SiC (space group F$\bar{4}$3m, cubic), Mg_Si substitutional defect at a 30° Shockley partial with C core, Burgers vector 1/6⟨112⟩, line along ⟨110⟩, glide plane (111), core structure: glide set, with its core atoms paired along the line, one defect per 12.3 Å of line; HSE06 on r²SCAN geometries (remark: not checked against measurements); most stable charge state at the dislocation core with the Fermi level at mid-gap -1 e; ground-state charge of the defect in bulk material away from the dislocation, E$_{F}$ at the middle of the band gap -1 e; core-site defect level (0/-1) above bulk E$_{v}$ 0.96 eV; core-site defect level (-1/-2) above bulk E$_{v}$ 1.84 eV; (+1/0) transition level above the bulk valence band maximum for the defect in bulk material 0.48 eV; (0/-1) transition level above the bulk valence band maximum for the defect in bulk material 0.80 eV
Si (space group Fd-3m), interstitial Mn at the Lomer edge dislocation, Burgers vector 1/2⟨110⟩, line along ⟨110⟩, glide plane (001), core structure: 5/7 ring, one defect per 15.4 Å of line; HSE06 on r²SCAN geometries (remark: not checked against measurements; the crystal between the cell's cores is strongly sheared); most stable charge state at the dislocation core with the Fermi level at mid-gap 0.00 e; ground-state charge of the defect in bulk material away from the dislocation, E$_{F}$ at the middle of the band gap 1 e; core-site defect level (+1/0) above bulk E$_{v}$ 0.52 eV; (+2/+1) transition level above the bulk valence band maximum for the defect in bulk material 0.40 eV; (+1/0) transition level above the bulk valence band maximum for the defect in bulk material 0.99 eV
AlN (aluminum nitride) (space group P6$_{3}$mc, hexagonal), substitutional Ni on the Al site at a mixed-type threading dislocation with b = a + c, Burgers vector b = 1/3⟨11-23⟩, ξ ∥ [0001], glide plane (1$\bar{1}$00), most stable core structure found, defect spacing of 10.0 Å along the dislocation line; HSE06 on r²SCAN geometries (remark: not checked against measurements); most stable charge state at the dislocation core with the Fermi level at mid-gap -1 e; ground-state charge of the defect in bulk material away from the dislocation, E$_{F}$ at the middle of the band gap -1 e; core-site defect level (0/-1) above bulk E$_{v}$ 2.29 eV; core-site defect level (-1/-2) above bulk E$_{v}$ 3.53 eV; (+1/0) transition level above the bulk valence band maximum for the defect in bulk material 0.16 eV; (0/-1) transition level above the bulk valence band maximum for the defect in bulk material 2.21 eV
interstitial La atom in Si-rich hydrogenated amorphous silicon nitride (a-SiN:H) containing 13 at.% H, midgap Fermi level; PBEsol on r²SCAN geometries (remark: not checked against measurements; the glass is a bond-switching model); equilibrium charge state 1 e
amorphous Zn$_{2}$SiO$_{4}$ with one added Ni atom, midgap Fermi level; r2SCAN meta-GGA (remark: not checked against measurements; a learned potential made the glass); equilibrium charge state 2 e
an extra Mo atom in organosilicate glass (SiCOH) with CH2 as a quarter of its bridges, Fermi level at mid-gap; r²SCAN+rVV10 on r²SCAN geometries (remark: not checked against measurements; the glass is a bond-switching model; no lower charge was tried); equilibrium charge state 0.00 e
InP (indium phosphide) (space group F$\bar{4}$3m, cubic), Cu interstitial at the In-core 90° Shockley partial dislocation, Burgers vector 1/6⟨112⟩, line along ⟨110⟩, glide plane (111), core structure: glide set, with the double-period reconstruction, one defect per 16.7 Å of line; HSE06 on r²SCAN geometries (remark: not checked against measurements); lowest-formation-energy charge state in the dislocation core, E$_{F}$ − E$_{V}$ = 64% of E$_{g}$ 1 e; equilibrium charge state q in the bulk for E$_{F}$ = E$_{VBM}$ + 64% of E$_{g}$ 1 e
AlAs (space group F-43m), Si on As's site at the Al core of the 30° Shockley partial, Burgers vector 1/6⟨112⟩, line along ⟨110⟩, glide plane (111), core structure: glide set, with its core atoms paired along the line, one defect per 16.1 Å of line; HSE06 on r²SCAN geometries (remark: not checked against measurements); most stable charge state at the dislocation core with the Fermi level at mid-gap 1 e; ground-state charge of the defect in bulk material away from the dislocation, E$_{F}$ at the middle of the band gap -1 e; (0/-1) transition level above the bulk valence band maximum for the defect in bulk material 0.29 eV
amorphous Si$_{2}$N$_{2}$O with one added Ni atom, midgap Fermi level; r²SCAN+rVV10 on r²SCAN geometries (remark: not checked against measurements; a learned potential made the glass); equilibrium charge state 0.00 e
one Sr interstitial in porous carbon-doped oxide (SiCOH) with a methyl-to-Si ratio of 2/3, midgap Fermi level; r²SCAN+rVV10 on r²SCAN geometries (remark: not checked against measurements; the glass is a bond-switching model); equilibrium charge state 2 e
GaP (space group F-43m), interstitial H at the P core of the 30° Shockley partial, Burgers vector 1/6⟨112⟩, line along ⟨110⟩, glide plane (111), core structure: glide set, with its core atoms paired along the line, one defect per 15.4 Å of line; HSE06 on r²SCAN geometries (remark: not checked against measurements); most stable charge state at the dislocation core with the Fermi level at mid-gap -1 e; ground-state charge of the defect in bulk material away from the dislocation, E$_{F}$ at the middle of the band gap 1 e; (+1/-1) transition level above the bulk valence band maximum for the defect in bulk material 1.30 eV
one Ge interstitial in carbon-doped oxide (SiCOH) with one in four bridges being CH$_{2}$, midgap Fermi level; PBEsol on r²SCAN geometries (remark: not checked against measurements; the glass is a bond-switching model; no lower charge was tried); equilibrium charge state 0.00 e